Computed values

At the G₀W₀@r2SCAN level, V2O5 (space group P4/n) (remark: or more) shows a maximum eigenvalue of the G0W0 electron effective mass tensor of 50 mₑ.